[r2SCAN] an O vacancy near the interface of HfO2 on GaAs(110), 0.0 Å into the GaAs from interface 1, the upper (110) face of GaAs against HfO2, at a site bonded to 1 Ga + 1 Hf (remark: one site in one model; one charge is only metastable; the same calculation in HSE06 missed its lab check): (+2/+1) charge transition level above the VBM of GaAs = -0.22 eV, (+2/0) charge transition level above the VBM of GaAs = -0.27 eV, (+1/0) charge transition level above the VBM of GaAs = -0.31 eV, (0/-1) charge transition level above the VBM of GaAs = 0.95 eV, (0/-2) charge transition level above the VBM of GaAs = 0.98 eV, (-1/-2) charge transition level above the VBM of GaAs = 1.01 eV
[r2SCAN] As vacancy close to the interface between Al₂O₃ and the As-terminated GaAs(001) surface, 0.7 Å into the GaAs from interface 1, the upper As-terminated (001) face of GaAs against Al2O3, at a site bonded to 2 Al + 2 Ga (remark: one site in one model; one charge is only metastable; includes a wider rearrangement of the stack; the defect moves or rebonds away from this site; the carrier is trapped on other atoms nearby; the same calculation in HSE06 missed its lab check): (-1/-2) charge transition level above the VBM of GaAs = 1.28 eV